Simulation summary

Within r2SCAN meta-GGA, Y2PdGa (P4/mmm) is found to have an imaginary part of the interband dielectric function at 0.5 eV of 68, an imaginary part of the interband dielectric function at 0.75 eV of 44, an imaginary part of the interband dielectric function at 1 eV of 30, an imaginary part of the interband dielectric function at 1.25 eV of 24, an imaginary part of the interband dielectric function at 1.5 eV of 23 and an imaginary part of the interband dielectric function at 2 eV of 17. Within r2SCAN meta-GGA, NdPtGa (No. 62) is found to have an imaginary part of the interband dielectric function at 0.5 eV of 88, an imaginary part of the interband dielectric function at 0.75 eV of 63, an imaginary part of the interband dielectric function at 1 eV of 48, an imaginary part of the interband dielectric function at 1.25 eV of 31, an imaginary part of the interband dielectric function at 1.5 eV of 18 and an imaginary part of the interband dielectric function at 2 eV of 12. SrLa2Ir (No. 166) was studied in r2SCAN meta-GGA, where its imaginary part of the interband dielectric function at 3 eV equals 6.8 and its imaginary part of the interband dielectric function at 5 eV equals 5.1. BaCu3Ga2 (No. 12) was studied in r2SCAN meta-GGA, where its imaginary part of the interband dielectric function at 0.5 eV equals 76, its imaginary part of the interband dielectric function at 0.75 eV equals 53, its imaginary part of the interband dielectric function at 1 eV equals 39, its imaginary part of the interband dielectric function at 1.25 eV equals 22, its imaginary part of the interband dielectric function at 1.5 eV equals 15 and its imaginary part of the interband dielectric function at 2 eV equals 12.